At the r2SCAN+rVV10 level, the AlN(0001) surface with 3/4 ML NH2 and 1/4 ML NH3 atop Al, after substitution of F for 6.0 NH2 per nm² (periodic surface cell, 1.00 nm² in area) (remark: from a provisional projection; the polar slab has an unscreened field) shows an initial-state average ICOHP of the back bonds to N left unbroken, for surface Al that gains 1 added F neighbours of -5.56 eV and a final-state average ICOHP of the unbroken back bonds to N of surface Al atoms having 1 added F neighbours of -5.65 eV.